Calculations on KB2BiO6 (P-1, triclinic) with HLE17 yield a computed bandgap of 2.03 eV.